Calculated properties

## DyAgCu4 in No. 216, biaxial ε∥ = -2%, (111) plane
DFT-r2SCAN results
spin polarisation near the Fermi level: -63.13 %
largest spin moment on one atom: 4.661 μB

## Fr2NiH4 in No. 139, 1.5 GPa
DD-RSH-CAM results
theoretical band gap: 4.63 eV

## RuPd3 in No. 221
LDA (VWN) results
remark: doubtful
mean Fermi velocity: 3.236 10⁵ m/s

## CrPd3 in No. 139, 7.5 GPa
TM results
density of states within about 0.2 eV of the Fermi level: 1.134 states/eV per atom
spin polarisation near the Fermi level: 45.85 %
largest spin moment on one atom: 2.748 μB

## SrRhAs in No. 198
PBEsol+DMFT results
largest lasting moment of a d shell in the paramagnet: 0.032 μB
largest instantaneous moment of a d shell: 1.096 μB
mass enhancement of the quasiparticles: 1.063

## Hf2Zr2NbS10 in P3m1, at 1.5 GPa
rev-vdW-DF2 results
theoretical band gap: 0.00 eV

## monoclinic BiMnO3 in No. 15, ferromagnetic (100) sheets with alternating magnetization
DFT-r2SCAN results
density: 8.518 g/cm³
mean distance to the nearest neighbour: 2.000 Å
measured: BiMnO3 (perovskite): density = 8.43 g/cm³ (from unit-cell volume)

## Rb2TlAs in No. 38, at the lattice parameters of Cs2TlAs
CAM-B3LYP results
theoretical band gap: 2.61 eV

## NiAs-type MoN, 1.5 GPa
WC results
density of states within about 0.2 eV of the Fermi level: 0.478 states/eV per atom
mean Fermi velocity: 6.831 10⁵ m/s

## MnCl3 in R-3
SOGGA results
theoretical band gap: 0.00 eV

## Zr2Sn3S6Se4 in No. 156
PET-OMat-S+D3(BJ) (machine-learned potential) results
shear modulus (Hill average): 23.25 GPa
Young's modulus (Hill average): 58.24 GPa
elastic constant C11: 124.7 GPa
elastic constant C12: 34.33 GPa
elastic constant C13: 16.07 GPa
elastic constant C33: 37.05 GPa

## TaW3S5Se3 in No. 8, biaxial ε∥ = -1%, (100) plane
GFN1-xTB (tight binding) results
theoretical band gap: 0.00 eV

## C4H10N2S4 in P21/c, at 6 GPa
vdW-DF-cx results
remark: doubtful: the k-mesh, or the interpolation on it, may be too coarse
volume: 8.8 Å³ per atom

## C4H20B4Cl2N2O6 in P-1, at 3 GPa
HSE06+D3 results
theoretical smallest direct gap: 5.334 eV

## RbRhSe2 in No. 166
DFT-r2SCAN results
elastic Debye temperature: 264.4 K

## Pt4CoAl5 in No. 123, applied [001]–[100] shear of +3%
PBEsol+DMFT results
largest lasting moment of a d shell in the paramagnet: 0.392 μB
largest instantaneous moment of a d shell: 1.350 μB
mass enhancement of the quasiparticles: 1.303